r2SCAN run on Fe3MnPdPt [Pmm2], (110)-oriented surface, 6.4 Å film finished: WF = 4.70 eV
r2SCAN run on ZnVO3 [P-1] finished: magnetization M = 0.20 μ_B/atom
LDA run on AuPt [Pmmn] finished: N(E) within ~0.4 eV of EF = 1.005 states/eV per atom
HSE06+D3(BJ) run on I2PdSe6, bismuth incorporated on the selenium sublattice (site 2 of 3) in a sheet, 1 in 24 (remark: doubtful: a missing or small moment may come from starting with too little spin, or none) finished: calculated max. energy gap near EF = 1.270 eV, calculated HOMO-LUMO energy gap ΔEHL = 0.000 eV
r2SCAN run on CaMg5Ag2 [Immm] finished: average volume per atom = 23.0 Å³/atom
HSE06 run on Cs2AgIrCl6 [Fm-3m], neutral Cu interstitial, 30-atom cell, from the pure elements (remark: doubtful: it includes the strain energy of another functional's geometry) finished: formation enthalpy = 2.17 eV
PBEsol+D3 run on AgCsS3 [C2/c], (110)-oriented surface, 10.3 Å film (remark: doubtful: a label or description may not fit the structure that was computed) finished: ionization potential (IP) = 4.81 eV
r2SCAN run on Pd2Au3CuSn6 [C2/m], (110) surface, 12.3 Å film finished: mean nearest-neighbour distance = 2.688 angstrom, slab thickness d between the centres of the outermost atoms = 11.39 angstrom, shortest interatomic distance = 2.639 angstrom
HSEsol run on Al3Cu4W [P4/mmm] finished: calculated band gap = 0.00 eV
HISS run on Br2O2Pb4S [C2/m] finished: calculated lowest direct bandgap = 2.762 eV, hole conductivity effective mass (directional harmonic mean) = 1.093 m0
PBEsol run on BaCa3Sr2 [P4/mmm], (110)-oriented surface, 13.0 Å film finished: calculated band gap = 0.00 eV
r2SCAN+rVV10 run on BaBi2O4 [R-3m] (remark: doubtful: it includes the strain energy of another functional's geometry) finished: formation enthalpy = -1.81 eV per atom
BLYP run on Co2InNb2 [P4/mbm], (101)-oriented surface, 4.2 Å film finished: WF = 3.05 eV
rVV10 run on Br6Cu2Sn [R-3] finished: average volume per atom = 27.8 Å³/atom
r2SCAN+rVV10 run on Cd3Mg2S4Te [R3m], (11-20)-oriented surface, 4.2 Å film finished: surface energy = 0.46 J/m2
r2SCAN+SOC run on Ir3Rh [Pm-3m], (111)-oriented surface, 4.4 Å film (remark: doubtful) finished: N(E) within ~0.2 eV of EF = 1.312 states/eV per atom
PET-MAD-S 1.6 (machine-learned potential) run on CGe3Si4 [Pmm2], neutral germanium vacancy (site 1 of 2), 32-atom cell, from the pure elements finished: formation enthalpy = 2.33 eV
HSE06 run on Ru5Ta2V [Pbam], neutral vanadium vacancy, 32-atom cell finished: N(E) within ~0.4 eV of EF = 0.420 states/eV per atom
r2SCAN run on CoSiZr [P4/nmm], aluminum incorporated on the silicon sublattice, 1 in 8 finished: N(E) within ~0.4 eV of EF = 0.656 states/eV per atom
PET-OMat-S (machine-learned potential) run on Zr2V3Ir [R-3m], Mo substituting for V, 1 in 12 finished: energy of substitution = 0.10 eV
SevenNet-l3i5 (machine-learned potential) run on Cd2CsKSb2 [P-3m1], neutral antimony vacancy, 24-atom cell, from the pure elements finished: formation enthalpy = 1.38 eV
HSE12s run on triiron boride (Fe3B) [Pnma], (010)-oriented surface, 6.5 Å film finished: N(E) within ~0.2 eV of EF = 0.246 states/eV per atom, spin polarisation near the Fermi level = -29.52 %, largest atomic spin magnetic moment = 3.188 Bohr magnetons
rev-vdW-DF2 run on La3Al4Ge2 [C2/m] (remark: doubtful: it includes the strain energy of another functional's geometry) finished: formation enthalpy = -0.66 eV per atom
LDA run on TlGeF2Br [P-1], neutral Tl vacancy, 30-atom cell, from the pure elements (remark: doubtful: it includes the strain energy of another functional's geometry) finished: formation enthalpy = 2.49 eV
MACE-MPA-0+D3(BJ) (machine-learned potential) run on As3Ga2In2P [C2], neutral arsenic vacancy (site 1 of 2), 32-atom cell, from the pure elements finished: formation enthalpy = 2.24 eV
HSE06 run on Cd4LaMg2Y [P4/mmm] finished: second-order elastic constant C33 = 76.82 GPa, second-order elastic constant C44 = 38.88 GPa, highest zone-center phonon frequency of the computed cell = 192.6 cm-1, mixing energy relative to LaYCd6 and LaYMg6 in the P4/mmm structure = -86.94 meV/atom, Poisson's ratio νH in the Hill approximation = 0.271, longitudinal sound speed in the polycrystalline material = 3.847 km s⁻¹
PBEsol run on MgHg2Te3 [Cc], Sb substituting for Te (site 1 of 3), 1 in 18 finished: energy of substitution = 1.27 eV
PET-MAD-S 1.6 (machine-learned potential) run on AsC2SnTa4 [P-6m2], (11-20)-oriented surface, 6.5 Å film finished: surface energy = 2.31 J/m2
r2SCAN run on L12 Fe3Ga [Pm-3m], mercury incorporated on the gallium sublattice, 1 in 8 finished: N(E) within ~0.4 eV of EF = 0.517 states/eV per atom, spin polarisation near the Fermi level = -49.10 %, M_tot per cell = 59.34 Bohr magnetons, largest atomic spin magnetic moment = 2.669 Bohr magnetons
r2SCAN+D4+SOC run on Sr2BiF2 [I4/mmm], neutral Sr vacancy, 25-atom cell, from the pure elements finished: formation enthalpy = 4.20 eV
HSE06 run on Fr2NbSeBr5 [I4mm], (100) surface, 11.3 Å film finished: ionization potential (IP) = 6.72 eV
PBEsol run on CmPd3, (111) film, about 7 Å thick, with Hf for the outermost Cm finished: N(E) within ~0.2 eV of EF = 0.483 states/eV per atom, spin polarisation near the Fermi level = 0.60 %, largest atomic spin magnetic moment = 6.556 Bohr magnetons